{"formula": "amorphous Si81Sr19 oxynitride with 56% N", "xc": "r2SCAN+rVV10", "remark": "a learned potential made the glass", "density [g/cm^3]": 3.171, "Young's modulus [GPa]": 128.476, "average cation coordination number": 4.512, "average bond length [Å]": 1.977, "formation energy per atom (E_form) [eV/atom]": -1.948}
{"formula": "melt-quenched amorphous Si0.61B0.27Al0.12O1.119N0.457", "xc": "r2SCAN", "remark": "a learned potential made the glass", "static relative permittivity": 4.904}
{"formula": "amorphous Sb32Se63S5", "xc": "r2SCAN+rVV10", "remark": "a learned potential made the glass", "harmonic vibrational heat capacity per unit mass at 100 K [J/(g K)]": 0.209, "harmonic vibrational heat capacity per unit mass at 150 K [J/(g K)]": 0.240, "harmonic vibrational heat capacity per unit mass at 200 K [J/(g K)]": 0.254, "harmonic vibrational heat capacity per unit mass at 250 K [J/(g K)]": 0.262, "harmonic vibrational heat capacity per unit mass at 300 K [J/(g K)]": 0.266, "harmonic vibrational heat capacity per unit mass at 400 K [J/(g K)]": 0.270}
{"formula": "50.4In2O3·33.1ZnO·7.1Ga2O3·9.4SnO2 glass", "xc": "r2SCAN+rVV10", "remark": "a learned potential made the glass", "density [g/cm^3]": 6.56}
{"formula": "melt-quenched amorphous (Ta2O5)0.462(Y2O3)0.248(ZrO2)0.291", "xc": "r2SCAN+rVV10", "remark": "a learned potential made the glass", "Cahill-Pohl minimum thermal conductivity at 300 K [W/(m K)]": 0.86, "Cahill-Pohl minimum thermal conductivity at high temperature [W/(m K)]": 0.94, "longitudinal wave velocity [km/s]": 4.53, "S-wave velocity [km/s]": 2.44}
{"formula": "amorphous Ni71P23Si6", "xc": "r2SCAN", "remark": "a learned potential made the glass", "density [g/cm^3]": 7.598, "mean coordination": 11.3, "average bond length [Å]": 2.448, "formation energy per atom (E_form) [eV/atom]": -0.406}
{"formula": "melt-quenched amorphous SnO2–In2O3–Ga2O3 (77.3 mol% SnO2, 14.7 mol% In2O3, 8 mol% Ga2O3)", "xc": "r2SCAN+rVV10", "remark": "a learned potential made the glass; this method failed its lab check; its conductivities tend to be low", "thermal conductivity at 100 K from Allen-Feldman theory [W/(m K)]": 0.432, "thermal conductivity at 150 K from Allen-Feldman theory [W/(m K)]": 0.575, "thermal conductivity at 200 K from Allen-Feldman theory [W/(m K)]": 0.675, "thermal conductivity at 250 K from Allen-Feldman theory [W/(m K)]": 0.745, "thermal conductivity at 400 K from Allen-Feldman theory [W/(m K)]": 0.855, "thermal conductivity at 500 K from Allen-Feldman theory [W/(m K)]": 0.889}
{"formula": "melt-quenched amorphous (In2O3)0.587(HfO2)0.333(SnO2)0.079", "xc": "r2SCAN+rVV10", "remark": "a learned potential made the glass", "Cahill-Pohl minimum thermal conductivity at 300 K [W/(m K)]": 0.86, "Cahill-Pohl minimum thermal conductivity at high temperature [W/(m K)]": 0.95, "longitudinal wave velocity [km/s]": 4.79, "S-wave velocity [km/s]": 2.39}